With rev-vdW-DF2, we obtain for the reaction Ir(C2H4)(acac)* → Ir(acac)* + C2H4* on Ir(111) (acac: acetylacetonate) (remark: the barrier may be too low, as DFT didn't follow the whole path) a Ir-C distance in the transition state (breaking bond) of 2.89 Å, a magnitude of the transition state's imaginary frequency (rigid slab) of 86 cm-1, a net Bader charge on the adsorbate in the transition state of 0.02 e and a zero-point correction to the forward barrier of -0.05 eV.